Calculated properties

With r2SCAN+rVV10, we obtain for an adsorbed Cu cluster of 2 atoms on alpha-cristobalite SiO2 (101) having 4.9 Si-CH3 terminations per nm² (lowest-energy isomer identified, without surface reaction) (remark: this method missed its lab check) an island binding energy per atom with respect to well-separated adatoms (> 0 if bound) of 1.15 eV, a reaction energy for cluster(N) → cluster(N−1) + isolated adatom, all adsorbed of 2.31 eV, a formation energy per metal atom (reference: bulk metal) of 2.50 eV and an average binding energy per atom of the supported cluster, free-atom reference (positive = bound) of 1.64 eV.

Calculations on Ag_2/TiC(100) (clean surface) (lowest-energy isomer identified, without surface reaction) with r2SCAN+rVV10 (remark: this method missed its lab check) yield an island binding energy per atom with respect to well-separated adatoms (> 0 if bound) of 0.25 eV, a reaction energy for cluster(N) → cluster(N−1) + isolated adatom, all adsorbed of 0.50 eV, a formation energy per metal atom (reference: bulk metal) of 1.10 eV and an average binding energy per atom of the supported cluster, free-atom reference (positive = bound) of 2.07 eV.

With PBEsol, we obtain for W_4 supported on bare W2N(001) with the tetragonal β-Mo2N structure (lowest-energy isomer identified, without surface reaction) (remark: the same calculation in r2SCAN+rVV10 missed its lab check; rests on an intact structure that is metastable against reacting with the surface; the surface is metastable, as it has a lower form) an island binding energy per atom with respect to well-separated adatoms (> 0 if bound) of 0.79 eV, a reaction energy for cluster(N) → cluster(N−1) + isolated adatom, all adsorbed of 1.23 eV, a formation energy per metal atom (reference: bulk metal) of 1.69 eV, an average binding energy per atom of the supported cluster, free-atom reference (positive = bound) of 7.45 eV and an energy required to break up into separate 2- and 2-atom clusters on the surface of 2.13 eV.

Calculations on a 3-atom Rh cluster on fluorinated α-Al2O3(0001), with 15.3 bridging F per nm² (lowest form found, unreacted with the surface) with r2SCAN+rVV10 (remark: this method missed its lab check) yield an island binding energy per atom with respect to well-separated adatoms (> 0 if bound) of 1.85 eV, a reaction energy for cluster(N) → cluster(N−1) + isolated adatom, all adsorbed of 3.07 eV, a formation energy per metal atom (reference: bulk metal) of 3.74 eV and an average binding energy per atom of the supported cluster, free-atom reference (positive = bound) of 2.04 eV.

With PBEsol, we obtain for cluster of 2 Pd atoms on Ta(110) (lowest-energy isomer identified, without surface reaction) (remark: the same calculation in r2SCAN+rVV10 missed its lab check) an island binding energy per atom with respect to well-separated adatoms (> 0 if bound) of 0.02 eV, a reaction energy for cluster(N) → cluster(N−1) + isolated adatom, all adsorbed of 0.04 eV, a formation energy per metal atom (reference: bulk metal) of -0.95 eV and an average binding energy per atom of the supported cluster, free-atom reference (positive = bound) of 5.39 eV.

With PBEsol, we obtain for Au_3 on θ-TaN(0001) terminated by 1 ML NH at the next N sites (lowest-energy isomer identified, without surface reaction) (remark: the same calculation in r2SCAN+rVV10 missed its lab check; an idealized termination) an island binding energy per atom with respect to well-separated adatoms (> 0 if bound) of 0.76 eV, a reaction energy for cluster(N) → cluster(N−1) + isolated adatom, all adsorbed of 1.15 eV, a formation energy per metal atom (reference: bulk metal) of 1.62 eV and an average binding energy per atom of the supported cluster, free-atom reference (positive = bound) of 2.12 eV.

With r2SCAN+rVV10, we obtain for a 2-atom Rh cluster on TiN(111), with a full layer of O in the places of the next N, and H on one O in three (lowest form found, unreacted with the surface) (remark: this method missed its lab check; rests on an intact structure that is metastable against reacting with the surface; an idealized termination) an island binding energy per atom with respect to well-separated adatoms (> 0 if bound) of 0.43 eV, a reaction energy for cluster(N) → cluster(N−1) + isolated adatom, all adsorbed of 0.86 eV, a formation energy per metal atom (reference: bulk metal) of 3.60 eV and an average binding energy per atom of the supported cluster, free-atom reference (positive = bound) of 2.19 eV.

Calculations on Ru_2/H:Ge(100)-(2×1), each dimer atom singly H-capped (energetically lowest form found, including reactive binding to the surface) with HSE06+D3(BJ)//r2SCAN+rVV10 (remark: the same calculation in r2SCAN+rVV10 missed its lab check; may include a change of the surface itself; it reacts with the surface, and a lower structure may well be missing; the program warned about an electronic state) yield an island binding energy per atom with respect to well-separated adatoms (> 0 if bound) of 0.50 eV and an average binding energy per atom of the supported cluster, free-atom reference (positive = bound) of 4.07 eV.

Calculations on a 4-atom Sb cluster on Si(111), with one H on each top Si atom (lowest form found, unreacted with the surface) with HSE06+D3(BJ)//r2SCAN+rVV10 (remark: the same calculation in r2SCAN+rVV10 missed its lab check; rests on an intact structure that is metastable against reacting with the surface) yield an island binding energy per atom with respect to well-separated adatoms (> 0 if bound) of 2.17 eV and an energy required to break up into separate 2- and 2-atom clusters on the surface of 3.39 eV.

With rev-vdW-DF2, we obtain for Al_2 cluster on 1L-WSe2 (lowest-energy isomer identified, without surface reaction) (remark: the same calculation in r2SCAN+rVV10 missed its lab check) an island binding energy per atom with respect to well-separated adatoms (> 0 if bound) of 0.30 eV, a reaction energy for cluster(N) → cluster(N−1) + isolated adatom, all adsorbed of 0.59 eV, a formation energy per metal atom (reference: bulk metal) of 1.98 eV and an average binding energy per atom of the supported cluster, free-atom reference (positive = bound) of 1.37 eV.

Calculations on Ta_2 cluster on 1L-WS2 (lowest-energy isomer identified, without surface reaction) with PBEsol (remark: the same calculation in r2SCAN+rVV10 missed its lab check; a much lower form may have been missed; rests on an intact structure that is metastable against reacting with the surface) yield an island binding energy per atom with respect to well-separated adatoms (> 0 if bound) of 1.42 eV, a reaction energy for cluster(N) → cluster(N−1) + isolated adatom, all adsorbed of 2.83 eV, a formation energy per metal atom (reference: bulk metal) of 4.73 eV and an average binding energy per atom of the supported cluster, free-atom reference (positive = bound) of 4.20 eV.

With RPBE, we obtain for cluster of 4 W atoms on Ag(111) (lowest-energy isomer identified, without surface reaction) (remark: the same calculation in r2SCAN+rVV10 missed its lab check) an island binding energy per atom with respect to well-separated adatoms (> 0 if bound) of 2.76 eV, a formation energy per metal atom (reference: bulk metal) of 3.04 eV, an average binding energy per atom of the supported cluster, free-atom reference (positive = bound) of 4.61 eV and an energy required to break up into separate 2- and 2-atom clusters on the surface of 4.04 eV.